Ta_Al in NiAl(110) (Al/Ni-terminated, site depth 2.1 Å)
functional: r2SCAN+rVV10 on rescaled rev-vdW-DF2 geometries
remark: the same calculation in rev-vdW-DF2 missed its lab check on pure metals
ΔE_sub (Ta from Ta(s), Al to Al(s)): 1.13 eV
segregation energy ΔE_seg referenced to a like site 4.2 Å beneath the surface (negative values favour this site): -0.34 eV

CoSi2(111) slab with one Mg atom substituted at the Co site 0.7 Å below its Si-terminated surface, magnesium relaxes away from the ideal site
functional: BEEF-vdW on rescaled rev-vdW-DF2 geometries
remark: the same calculation in rev-vdW-DF2 missed its lab check on pure metals; the thin clean slab is slightly more stable with its upper planes slid
Mg-on-Co substitutional formation energy E_form with chemical potentials from the elemental solids (Co ferromagnetic): 1.18 eV

C-substituted Al3Ta(110) (Al-terminated, one Al → C, site depth 4.0 Å), carbon relaxes away from the ideal site
functional: BEEF-vdW on rescaled rev-vdW-DF2 geometries
remark: the same calculation in rev-vdW-DF2 missed its lab check on pure metals
substitution energy E_subst with CH4 gas minus 2 H2 as the C source and solid Al as the Al sink: 3.37 eV

N in place of one Si atom 0.3 Å below the Si-terminated C49-TiSi2(021) surface, axes a < c < b, N relaxes off the site
functional: rev-vdW-DF2
remark: this method missed its lab check on pure metals; the real surface would probably be partly covered by its own adatoms
substitution energy of N for Si (N referenced to gas-phase NH3 minus 3/2 H2, Si to solid Si): 0.45 eV
segregation energy ΔE_seg referenced to a like site 5.1 Å beneath the surface (negative values favour this site): -2.28 eV

substitutional As impurity at a lattice site 2.2 Å beneath the (111) surface of Ir
functional: r2SCAN+rVV10 on rescaled rev-vdW-DF2 geometries
remark: the same calculation in rev-vdW-DF2 missed its lab check on pure metals
substitution energy of As for Ir (As referenced to gas-phase AsH3 minus 3/2 H2, Ir to solid Ir): 0.68 eV
segregation energy ΔE_seg referenced to a like site 4.4 Å beneath the surface (negative values favour this site): -0.33 eV

Mg-substituted TaSi2(10-12) (Si-terminated, one Si → Mg, site depth 1.9 Å)
functional: r2SCAN+rVV10 on rescaled rev-vdW-DF2 geometries
remark: the same calculation in rev-vdW-DF2 missed its lab check on pure metals
ΔE_sub (Mg from Mg(s), Si to Si(s)): 2.08 eV
segregation energy ΔE_seg referenced to a like site 4.2 Å beneath the surface (negative values favour this site): 0.48 eV

Hf_Si defect 0.3 Å beneath the Ni/Si-terminated (111) surface of NiSi, b < a < c setting
functional: r2SCAN+rVV10 on rescaled rev-vdW-DF2 geometries
remark: the same calculation in rev-vdW-DF2 missed its lab check on pure metals
ΔE_sub (Hf from Hf(s), Si to Si(s)): -0.36 eV
segregation energy ΔE_seg referenced to a like site 4.9 Å beneath the surface (negative values favour this site): -0.89 eV

F in place of one Si atom 4.5 Å below the Si-terminated IrSi(011) surface, axes b < a < c
functional: BEEF-vdW on rescaled rev-vdW-DF2 geometries
remark: the same calculation in rev-vdW-DF2 missed its lab check on pure metals
F-for-Si substitutional energy with μ(F) = E(HF, gas) − ½E(H2, gas) and μ(Si) = E(solid Si) per atom: 4.24 eV

substitutional Cu at the Ru site 4.2 Å below the Ru/Si-terminated (110) surface of CsCl-type RuSi
functional: RPBE on rescaled rev-vdW-DF2 geometries
remark: the same calculation in rev-vdW-DF2 missed its lab check on pure metals
ΔE_sub (Cu from Cu(s), Ru to Ru(s)): 2.17 eV

W on Ta's site in amorphous Cu50Ta50, mean over sites
functional: PBEsol on r2SCAN geometries
remark: not checked against measurements; a learned potential made the glass; only 2 sites gave a value
substitutional defect formation energy (bulk W and bulk Ta reservoirs): 0.29 eV

Hf in place of one Nb atom 1.2 Å below the Si-terminated NbSi2(10-12) surface
functional: rev-vdW-DF2
remark: this method missed its lab check on pure metals
ΔE_sub (Hf from Hf(s), Nb to Nb(s)): -0.08 eV
segregation energy ΔE_seg referenced to a like site 4.1 Å beneath the surface (negative values favour this site): -0.31 eV

substitutional Cl atom in the top layer of Ta(110), chlorine relaxes away from the ideal site
functional: RPBE on rescaled rev-vdW-DF2 geometries
remark: the same calculation in rev-vdW-DF2 missed its lab check on pure metals
Cl-for-Ta substitutional energy with μ(Cl) = E(HCl, gas) − ½E(H2, gas) and μ(Ta) = E(solid Ta) per atom: -0.82 eV
segregation energy ΔE_seg referenced to a like site 4.6 Å beneath the surface (negative values favour this site): -3.69 eV

substitutional B impurity at a lattice site 3.7 Å beneath the (110) surface of Cu
functional: r2SCAN+rVV10 on rescaled rev-vdW-DF2 geometries
remark: the same calculation in rev-vdW-DF2 missed its lab check on pure metals; a whole plane shifted sideways, so it may depend on the slab's size
substitution energy of B for Cu (B referenced to gas-phase BH3 minus 3/2 H2, Cu to solid Cu): 0.78 eV

O_Si defect 0.6 Å beneath the Co/Si-terminated (100) surface of CoSi, oxygen relaxes away from the ideal site
functional: rev-vdW-DF2
remark: this method missed its lab check on pure metals; the clean slab may be magnetic
substitutional formation energy E_f (μ_O from gaseous H2O minus H2, μ_Si from bulk solid Si): 1.87 eV

Mg-substituted NiSi2(111) (Si-terminated, one Si → Mg, site depth 3.0 Å)
functional: RPBE on rescaled rev-vdW-DF2 geometries
remark: the same calculation in rev-vdW-DF2 missed its lab check on pure metals
ΔE_sub (Mg from Mg(s), Si to Si(s)): -0.34 eV
segregation energy ΔE_seg referenced to a like site 4.6 Å beneath the surface (negative values favour this site): -0.09 eV

substitutional C atom in the top layer of Ru(0001), carbon relaxes away from the ideal site
functional: r2SCAN+rVV10 on rescaled rev-vdW-DF2 geometries
remark: the same calculation in rev-vdW-DF2 missed its lab check on pure metals; metastable, as the impurity lies lower away from the site
substitution energy E_subst with CH4 gas minus 2 H2 as the C source and solid Ru as the Ru sink: 3.30 eV
segregation energy ΔE_seg referenced to a like site 4.2 Å beneath the surface (negative values favour this site): -1.47 eV

substitutional F impurity at a lattice site 2.2 Å beneath the (110) surface of W
functional: RPBE on rescaled rev-vdW-DF2 geometries
remark: the same calculation in rev-vdW-DF2 missed its lab check on pure metals
F-for-W substitutional energy with μ(F) = E(HF, gas) − ½E(H2, gas) and μ(W) = E(solid W) per atom: 4.52 eV
segregation energy ΔE_seg referenced to a like site 4.4 Å beneath the surface (negative values favour this site): -0.52 eV

I in place of one Mo atom 5.0 Å below the Si-terminated tetragonal MoSi2(112) surface
functional: rev-vdW-DF2
remark: this method missed its lab check on pure metals; metastable, as a structure with a displaced host atom lies lower
I-for-Mo substitutional energy with μ(I) = E(HI, gas) − ½E(H2, gas) and μ(Mo) = E(solid Mo) per atom: 7.28 eV

Cu in place of one Ni atom in the top plane of the ferromagnetic Ni(100) surface
functional: rev-vdW-DF2
remark: this method missed its lab check on pure metals
Cu-on-Ni substitutional formation energy E_form with chemical potentials from the elemental solids (Ni ferromagnetic): -0.19 eV
segregation energy ΔE_seg referenced to a like site 5.2 Å beneath the surface (negative values favour this site): -0.33 eV

substitutional Ru atom in the top layer of Rh(111)
functional: r2SCAN+rVV10 on rescaled rev-vdW-DF2 geometries
remark: the same calculation in rev-vdW-DF2 missed its lab check on pure metals; the slab may have a lower magnetic state
ΔE_sub (Ru from Ru(s), Rh to Rh(s)): 0.30 eV
segregation energy ΔE_seg referenced to a like site 4.3 Å beneath the surface (negative values favour this site): 0.27 eV

Mo3Si(110) slab with one Hf atom substituted at the Mo site 1.5 Å below its Si-terminated surface
functional: RPBE on rescaled rev-vdW-DF2 geometries
remark: the same calculation in rev-vdW-DF2 missed its lab check on pure metals
ΔE_sub (Hf from Hf(s), Mo to Mo(s)): -0.14 eV
segregation energy ΔE_seg referenced to a like site 4.1 Å beneath the surface (negative values favour this site): -0.10 eV

ZrSi2(021) slab with one Cl atom substituted at the Zr site 4.3 Å below its Si-terminated surface, axes c < a < b, Cl relaxes off the site
functional: BEEF-vdW on rescaled rev-vdW-DF2 geometries
remark: the same calculation in rev-vdW-DF2 missed its lab check on pure metals
Cl-for-Zr substitutional energy with μ(Cl) = E(HCl, gas) − ½E(H2, gas) and μ(Zr) = E(solid Zr) per atom: 6.27 eV
segregation energy ΔE_seg referenced to a like site 4.6 Å beneath the surface (negative values favour this site): 0.65 eV

gold in place of an nickel atom in amorphous Ni50Zr50, mean of the per-site values
functional: RPBE on r2SCAN geometries
remark: not checked against measurements; a learned potential made the glass; only 2 sites gave a value
substitutional defect formation energy (bulk Au and bulk Ni reservoirs): 0.01 eV

Zn_Al in RhAl(110) (Al/Rh-terminated, site depth 2.2 Å)
functional: rev-vdW-DF2
remark: this method missed its lab check on pure metals
ΔE_sub (Zn from Zn(s), Al to Al(s)): 1.27 eV
segregation energy ΔE_seg referenced to a like site 4.3 Å beneath the surface (negative values favour this site): 0.15 eV